Computed values

[r2SCAN+rVV10] SiO2 (amorphous, F coverage 4.1 nm⁻²), etch step (*O)2SiF2 + HCl(g) → (*O)SiClF2 + *OH (HCl breaking the Si-O back bond; once the site has reacted with 1 HF), attack on the 1.60 Å bond of the Si with pre-reaction bonds to F (1.56, 1.57 Å) and O (1.60, 1.60 Å), in a cell of 1.45 nm² (remark: one patch of a glass that a learned potential made; one site of one small amorphous model; the surface is metastable, as it has a lower form; charges from the smooth valence density): sum of the Bader charges of the atoms from the gas phase at the TS = -0.02 e, summed Bader partial charge of the atoms supplied by the gas (after reaction, before product desorption) = -0.04 e